Simulation summary

Q: What does PBE0 give for monoclinic Sn2Ge2SeSTe2 [Pm, No. 6]?
A: The theoretical Eg is 1.1 eV.

Task: estimate the PBEsol+D3(BJ) result for Cu4P3Te4 [P-1] (remark: doubtful: it includes the strain energy of another functional's geometry).
Answer: formation energy per atom 0.1 eV/atom

Q: What does PET-OMAD-S (machine-learned potential) give for alpha-MoB2 [P6/mmm] (+0.5% uniaxial strain along [1-100])?
A: The ΔE vs. the undeformed cell is 0.278 meV atom⁻¹ and the uniaxial stress (+ tensile, − compressive) is 2.177 GPa.

Task: estimate the PET-OMat-S (machine-learned potential) result for tetragonal calcium ruthenium copper silicide (CaRuCuSi2) [I-4m2, No. 119] (remark: without LO-TO splitting).
Answer: top zone-centre optical mode 355 cm⁻¹

Q: What does M06-SX give for SrMoS4 [I41/amd]?
A: The theoretical Eg is 2.1 eV.

Task: estimate the PET-OMat-S (machine-learned potential) result for orthorhombic Sc3CoGaAl2SnGe [Ima2, No. 46].
Answer: volume 18 A^3/atom

Task: estimate the r2SCAN meta-GGA result for hexagonal calcium gallium germanide (CaGaGe) [P63/mmc, No. 194] (on the lattice of CaGaPb).
Answer: electronic DOS in a window of about ±0.4 eV centered on the Fermi energy 0.230 states/eV per atom

Task: estimate the optB88-vdW result for 2H-NbS2 [P63/mmc, No. 194] (-1% uniaxial strain along [11-20]).
Answer: volume 19 A^3/atom

Q: What does MN15-L give for cubic Kr [Fm-3m, No. 225] (remark: doubtful)?
A: The harmonic average of the effective mass of holes over crystal directions is 2.715 m0.

Task: estimate the r2SCAN meta-GGA result for tetragonal Sr2Cu2MgO2Se2 [I4/mmm, No. 139] (at 16 GPa).
Answer: CBM effective mass 0.40 m0

Task: estimate the r2SCAN meta-GGA result for tetragonal BaAuSeF [P4/nmm, No. 129].
Answer: minimum optical phonon frequency ω_min at the Γ point (imaginary modes negative) -70.16 cm⁻¹

Q: What does r2SCAN meta-GGA give for tetragonal Gd2Zn2In intermetallic [P4/mbm, No. 127]?
A: The net magnetic moment μ is 3.1 μB per atom.

Q: What does HISS give for monoclinic strontium nickel tin silicide (Sr2Ni2SnSi3) [Cm, No. 8] (-1.5% uniaxial strain along [100])?
A: The theoretical Eg is 0.0 eV.

Q: What does EAM (force field) give for rhombohedral FeCo3Au3 intermetallic [R3m, No. 160]?
A: The bulk modulus B0 is 167 GPa.

Task: estimate the rSCAN result for monoclinic Ge7Si [Cm, No. 8] (+0.75% uniaxial strain along [100]).
Answer: theoretical Eg 0.5 eV

Task: estimate the PET-OMat-S (machine-learned potential) result for Fe3MnCo2Ni6 [Pm] (remark: without LO-TO splitting).
Answer: top zone-centre optical mode 288 cm⁻¹

Task: estimate the WC result for hexagonal FePb intermetallic [P6/mmm, No. 191] (spins parallel).
Answer: volume 20 A^3/atom

Task: estimate the PET-OMat-S (machine-learned potential) result for hexagonal ruthenium silicide (Ru2Si) [P63/mmc, No. 194].
Answer: formation energy per atom -0.2 eV/atom

Task: estimate the HSEsol result for tetragonal indium selenide (In3Se) [I4/mmm, No. 139].
Answer: volume 25 A^3/atom

Q: What does DFT-LDA give for Co2PtPd [P4/mmm] (-0.5% uniaxial strain along [001])?
A: The net magnetic moment μ is 1.1 μB per atom.

Task: estimate the vdW-DF result for Ti3Fe2Pd [P4/mmm].
Answer: theoretical Eg 0.0 eV

Q: What does HSE06+D3 give for monoclinic C3Cl3N3 [C2/c, No. 15] (at 2 GPa)?
A: The theoretical Eg is 5.1 eV.

Q: What does r2SCAN+SOC give for Cd4ZnSTe4 [R3m]?
A: The volume is 32 A^3/atom.

Task: estimate the EAM (force field) result for orthorhombic Ta2Ni3PdAu2 intermetallic [Ibam, No. 72] (Ibam order with 25% unlike pairs) (remark: doubtful: it relaxed to a cell whose proportions differ from the given one's by over 8%).
Answer: volume 15 A^3/atom

Q: What does DFT (PBEsol) give for CrNi6Sb [P4/mmm] (remark: without LO-TO splitting)?
A: The top zone-centre optical mode is 287 cm⁻¹.

Task: estimate the MGGAC result for hexagonal Mn3GeSn2 [P6/mmm, No. 191] (spins ferromagnetic).
Answer: electronic DOS in a window of about ±0.4 eV centered on the Fermi energy 0.643 states/eV per atom, degree of spin polarisation around EF -30.39 % and maximum site-projected spin moment 3.348 μB

Q: What does r2SCAN+D3(BJ) give for trigonal sodium iridium sulfide (NaIrS2) [P-3m1, No. 164]?
A: The harmonic average of the effective mass of holes over crystal directions is 0.896 m0.

Q: What does PET-OMat-S (machine-learned potential) give for orthorhombic Hf4Ni3Co intermetallic [Pmmm, No. 47]?
A: The G_VRH is 36.56 GPa, the polycrystalline Young's modulus (Hill) is 101.3 GPa, the Poisson's ratio from the Hill-averaged bulk and shear moduli is 0.385, the polycrystalline longitudinal elastic wave velocity vl is 3.973 km/s, the isotropic aggregate VS is 1.718 km/s and the Debye characteristic temperature from elastic data is 229.8 K.

Q: What does DFT (PBEsol) give for orthorhombic MgScNO [Pbcm, No. 57]?
A: The CBM effective mass is 0.61 m0.

Q: What does rVV10 give for tetragonal CaPd2GeSi [P4/nmm, No. 129]?
A: The volume is 19 A^3/atom.

Task: estimate the DFT (PBEsol) result for monoclinic Al2B6P2Sb5As [Cm, No. 8].
Answer: electronic DOS in a window of about ±0.4 eV centered on the Fermi energy 0.153 states/eV per atom

Q: What does PET-OMat-S (machine-learned potential) give for hexagonal Mo4AlGeC2 [P-6m2, No. 187] (on the lattice of Nb4AlGeC2)?
A: The bulk modulus B0 is 110 GPa.